First-principles data

| crystal | space group | method | result |
|---|---|---|---|
| tetragonal Fe2 P2 U1 | No. 139 | r²SCAN | real part of the dielectric function at 633 nm 1.6; absorptive part ε2 of the complex permittivity for 633 nm light 20 |
| monoclinic Bi1 Se3 Sr1 | No. 12 | r2SCAN+rVV10 | modulus of rigidity 12.3 GPa; Young's modulus (Y) 32.8 GPa; Poisson's ratio σ 0.34; mass density 5.53 g/cm3; bulk modulus (K) 31.6 GPa; universal elastic anisotropy (AU) 2.1 |
| tetragonal Mn1 Pd1 Zr4 | No. 124 | r²SCAN | incompressibility 108 GPa |
| orthorhombic HfNBr (hafnium nitride bromide) | No. 59 | r2SCAN+rVV10 | mean Hf Bader volume 11.4 Å^3; mean N Bader volume 15.0 Å^3; mean Br Bader volume 36.6 Å^3 |
| orthorhombic Ag1 Al2 Ba1 Mg1 | No. 44 | r²SCAN | 5p orbital population per Ba atom (occupied states) 6.0; normalized first moment of the occupied Ba 5p projected density of states about EF -13.58 eV; 4d orbital population per Ag atom (occupied states) 9.8; normalized first moment of the occupied Ag 4d projected density of states about EF -5.23 eV; 3p orbital population per Al atom (occupied states) 2.8; normalized first moment of the occupied Al 3p projected density of states about EF -2.09 eV |
| trigonal Pd2 Pt1 Sc3 | No. 164 | r²SCAN | real part of the dielectric function at 633 nm -5.5; absorptive part ε2 of the complex permittivity for 633 nm light 6.0 |
| PaI5Br | Imm2 | r2SCAN+rVV10 | net magnetic moment μ 0.0 μB per atom |
| tetragonal Au7 Ba2 Ge1 | No. 115 | r²SCAN | principal component of the electric field gradient at the barium site 1.93 ×10²¹ V/m²; barium electric field gradient (EFG) asymmetry parameter 0.27; absolute value of eQV_zz/h at the barium nucleus 11.0 MHz; position of the highest-frequency peak in the barium NQR spectrum 5.58 MHz; principal component of the electric field gradient at the germanium site -4.45 ×10²¹ V/m²; germanium electric field gradient (EFG) asymmetry parameter 0.00 |